Simulation summary

tetragonal WO3 (P4/ncc), -3% uniaxial strain parallel to [110] by PBEsol (remark: doubtful) → hole effective mass mh* harmonically averaged over directions 1.781 mₑ, E(ε) − E(0) 9.915 meV per atom
In3AlGa2N6 (P31m), +1.5% uniaxial strain parallel to [0001] by PBE → hole effective mass mh* harmonically averaged over directions 0.257 mₑ
Sr3AsCl3 (Pm-3m) by PBEsol → hole effective mass mh* harmonically averaged over directions 0.359 mₑ, G_Hill 22.36 GPa, polycrystalline Young's modulus (Hill) 55.34 GPa, second-order elastic constant C11 86.22 GPa, second-order elastic constant C12 9.59 GPa
Al2PSb (R3m) by PBEsol → hole effective mass mh* harmonically averaged over directions 0.224 mₑ
GaAlAs2 (P3m1) by LDA → hole effective mass mh* harmonically averaged over directions 0.165 mₑ
Li2TaNbO6 (C2), +1% equibiaxial strain in (100) by PBEsol → hole effective mass mh* harmonically averaged over directions 1.470 mₑ, E(ε) − E(0) 0.631 meV per atom, average in-plane stress (σxx + σyy)/2 (tensile > 0) 1.322 GPa
Ti2N2O (Cmc21) by PBE (remark: doubtful) → hole effective mass mh* harmonically averaged over directions 1.794 mₑ
PbHg4S5 (Imm2), +2% equibiaxial strain in (100) by PBE → hole effective mass mh* harmonically averaged over directions 1.610 mₑ, E(ε) − E(0) 4.637 meV per atom, average in-plane stress (σxx + σyy)/2 (tensile > 0) 1.294 GPa
Ga2AlAs3 (Imm2), +3% equibiaxial strain in (001) by GLLB-SC → hole effective mass mh* harmonically averaged over directions 0.136 mₑ
MgZn4S5 (R3m) by PBE+D3(BJ) → hole effective mass mh* harmonically averaged over directions 0.472 mₑ
HfSnO4 (Cmmm) by GLLB-SC → hole effective mass mh* harmonically averaged over directions 2.116 mₑ
ZrWO5 (Amm2) by r2SCAN → hole effective mass mh* harmonically averaged over directions 2.644 mₑ
Cu2PbO2 (C2/c), -2.25% biaxial strain parallel to (001), zero out-of-plane strain by revPBE+D3(BJ) (remark: doubtful) → hole effective mass mh* harmonically averaged over directions 1.737 mₑ
MgZn2O3 (P3m1) by PBE → hole effective mass mh* harmonically averaged over directions 0.755 mₑ
YInH6O6 (P-6) by PBEsol (remark: doubtful) → hole effective mass mh* harmonically averaged over directions 1.092 mₑ
In3TeSeS (Cm) by PBE+D3(BJ) → hole effective mass mh* harmonically averaged over directions 0.220 mₑ